Calculated properties

Task: estimate the DFT (PBEsol) result for Y3NiIn2Al3 [P-62m].
Answer: C33 136.4 GPa, C44 82.11 GPa, ν_H 0.227, isotropic aggregate V_P 5.296 km/s, shear sound speed (polycrystalline) 3.149 km/s and Debye temperature from elastic wave velocities 377.3 K

Task: estimate the optB86b-vdW result for Sc6InN7 [R-3].
Answer: V/N 11.5 Å^3/atom

Q: What does r2SCANh give for GaBrI2 [P-1]?
A: The calculated direct gap E_g,dir is 3.326 eV.

Task: estimate the r2SCAN meta-GGA result for Y3ScAl4Ge4 [Cm].
Answer: mass density 4.985 g/cm³, average distance from each atom to its closest neighbor 2.743 Å, unit-cell edge length a 8.006 Å, b 11.40 Å, lattice parameter c 5.555 Å and conventional-cell β 111.1 deg

Task: estimate the r2SCAN meta-GGA result for RbTaSI3Cl [P1] (remark: doubtful).
Answer: conduction-band effective mass 1.76 mₑ

Task: estimate the r2SCAN meta-GGA result for TiCoGe2Si2 [R3m].
Answer: resistivity ρ at 300 K 24.1 μΩ cm

Q: What does r2SCAN meta-GGA give for beta-WB [Cmcm] (+1% uniaxial strain along [001], other dimensions held)?
A: The lowest zone-center optical phonon frequency (negative if imaginary) is 156.0 cm^-1.

Q: What does r2SCAN+rVV10 give for SnHfSiGeO7 [P1]?
A: The calculated electronic band gap is 3.31 eV.

Q: What does HSE06 hybrid DFT give for tribarium tungstate [R-3]?
A: The V/N is 18.4 Å^3/atom.

Q: What does DFT (PBEsol) give for InMnP [P4/nmm] (on the lattice of MgMnP)?
A: The net magnetization is 0.19 μB/atom.

Task: estimate the r2SCAN meta-GGA result for Mg3Zn3S2Se4 [Cm].
Answer: average high-frequency dielectric constant 4.988 and mean long-wavelength refractive index 2.233

Task: estimate the vdW-DF-cx result for BaSrSn2N4 [I-4].
Answer: V/N 17.9 Å^3/atom